## Pt<sub>4</sub>MoW (space group P4/mmm)
HSE results
computed E<sub>gap</sub>: 0.0 eV